DFT results

Formula & Symmetry & Theory & Real part of the dielectric function at 633 nm & Imaginary part of the dielectric function at 633 nm \\
\hline
VCr2MnO8 & #65 & r2SCAN+U & 5.6 & 5.2 \\